First-principles data

| crystal | symmetry | system | theory | remark | ²⁹Si isotropic hyperfine coupling constant [MHz] | ²⁹Si anisotropic hyperfine parameter b (with A∥ = a + 2b) [MHz] |
|---|---|---|---|---|---|---|
| diamond cubic silicon | Fd-3m, No. 227 | gold at a substitutional site neighboring nitrogen at a substitutional site, charge -1, spin 1/2, about Cs symmetry, nucleus: Si with 4 Si at 2.36 Å, 5.87 Å from the atom with the most spin, mean of 2 alike | r2SCAN on HSE06 geometries | the isotropic part lacks core polarization | -12.4 | -2.00 |
| 4H-SiC | P63mc | interstitial B, 4H polytype, charge 0, spin 1/2, about Cs symmetry, nucleus: Si with 3 C at 1.86 to 1.87 Å and 1 B at 1.87 Å, 2.88 Å from the atom with the most spin | r2SCAN on HSE06 geometries | this charge is never the stable one; the isotropic part lacks core polarization | -135 | -12.8 |
| beta-silicon nitride | P6₃/m, No. 176 | germanium on the nitrogen site, charge 0, spin 1/2, on the N site with 3 Si at a mean 1.73 Å, about C3h symmetry, nucleus: Si with 4 N at 1.71 to 1.74 Å, 3.98 Å from the atom with the most spin, mean of 6 alike | DFT-HSE06 | this charge is never the stable one; the isotropic part lacks core polarization | -2.38 | -0.21 |